Relaxed structures from a DFT study of the aqueous cleavage of the Si-O bond of Si(OH)3-OB(OH)3⁻ (a cluster model of borosilicate glass) by HO2⁻ (keeping its O-O bond); 3 further explicit waters

They can include metastable forms and fragments. Learned potentials proposed many of the starting structures.

The reactants' complex (1 B, 13 H, 12 O and 1 Si atoms, charge -2, singlet), relaxed in B3LYP-D4 in a continuum of water:
27
pbc="F F F"
O -2.284 -1.457 1.599
B -0.985 -1.032 1.06
O -0.185 -0.657 2.24
O -0.339 -2.11 0.26
O -1.144 0.105 0.105
Si -0.748 1.685 0.326
O -1.889 2.615 -0.45
O 0.681 2.072 -0.257
O -0.915 1.994 1.956
O 2.798 1.305 0.943
O 2.498 -0.03 1.411
O 2.058 -1.43 -0.807
O 1.281 0.675 -2.447
O -1.305 -0.555 -2.517
H -2.894 -1.646 0.874
H 0.74 -0.469 1.99
H -0.258 -2.912 0.794
H -2.811 2.446 -0.207
H 1.919 1.611 0.492
H -0.701 1.171 2.449
H 2.444 -0.566 0.564
H 1.848 -0.715 -1.456
H 1.17 -1.72 -0.465
H 0.421 0.265 -2.676
H 1.062 1.244 -1.648
H -1.172 -1.511 -2.594
H -1.29 -0.378 -1.539

The products' complex (1 B, 13 H, 12 O and 1 Si atoms, charge -2, singlet), relaxed in B3LYP-D4 in a continuum of water:
27
pbc="F F F"
O 0.257 -0.963 -2.707
B -0.884 -0.853 -1.765
O -0.823 0.443 -1.091
O -2.196 -0.891 -2.432
O -0.753 -2.013 -0.817
Si 0.937 0.37 2.006
O -0.301 1.148 2.766
O 1.33 0.909 0.576
O 2.236 0.417 3.028
O 0.318 -1.212 1.99
O 1.058 -2.076 1.083
O 2.638 -0.251 -1.46
O -2.401 1.05 0.987
O 0.702 3.408 -0.094
H 0.317 -1.858 -3.068
H 0.008 0.556 -0.573
H -2.327 -1.739 -2.876
H -1.127 1.17 2.219
H -1.563 -2.098 -0.295
H 2.107 0.077 3.926
H 0.43 -2.075 0.291
H 1.843 -0.545 -1.963
H 2.234 0.166 -0.653
H -2.97 0.293 1.189
H -1.892 0.781 0.168
H 0.937 2.471 0.171
H -0.113 3.314 -0.607

An intermediate (1 B, 13 H, 12 O and 1 Si atoms, charge -2, singlet), relaxed in B3LYP-D4 in a continuum of water:
27
pbc="F F F"
O -2.414 -1.049 0.495
B -1.203 -1.197 -0.356
O -1.546 -1.766 -1.689
O -0.29 -2.141 0.313
O -0.545 0.105 -0.465
Si 0.705 0.722 -1.367
O 0.284 1.8 -2.597
O 0.894 -0.617 -2.431
O 2.348 0.614 -0.935
O 0.712 2.172 -0.117
O -0.649 2.603 0.177
O 2.2 -1.401 1.079
O -1.493 0.13 2.847
O 1.157 0.959 2.308
H -3.037 -0.425 0.097
H -2.222 -1.228 -2.126
H -0.663 -3.032 0.359
H 0.165 2.703 -2.27
H 0.077 -1.153 -2.434
H 2.66 1.337 -0.371
H -1.091 1.72 0.181
H 2.431 -0.805 0.335
H 1.305 -1.743 0.826
H -1.817 -0.279 2.01
H -0.575 0.422 2.647
H 1.565 0.109 2.032
H 1.043 1.443 1.451

An intermediate (1 B, 13 H, 12 O and 1 Si atoms, charge -2, singlet), relaxed in B3LYP-D4 in a continuum of water:
27
pbc="F F F"
O 2.484 1.952 1.07
B 1.425 2.149 0.095
O 1.853 1.87 -1.301
O 0.902 3.497 0.264
O 0.308 1.13 0.309
Si 0.42 -0.83 0.238
O 0.968 -0.66 -1.334
O 1.623 -0.694 1.42
O -1.121 -0.93 0.721
O 0.619 -2.615 0.026
O -0.234 -3.319 0.983
O -1.096 -1.17 -3.158
O -1.911 1.158 2.021
O -2.968 -1.38 -1.078
H 2.483 1.009 1.321
H 2.798 2.042 -1.404
H 0.351 3.744 -0.491
H 1.327 0.247 -1.509
H 2.066 -1.538 1.592
H -1.683 0.273 1.576
H -0.924 -2.608 1.108
H -1.828 -1.274 -2.509
H -0.341 1.416 0.984
H -3.254 -2.295 -0.944
H -0.317 -0.991 -2.585
H -2.261 -1.221 -0.372
H -1.688 1.039 2.956
